{"formula": "BaCaSnS4", "sg": "Ama2", "xc": "DFT-PBE", "calculated density [g cm⁻³]": 3.55, "decomposition energy ΔEd (compound minus competing phases) [meV/atom]": 24, "cohesive energy [eV atom⁻¹]": 4.15}
{"formula": "K2Co2O5", "sg": "#41", "xc": "r²SCAN+U", "theoretical band gap [eV]": 1.66}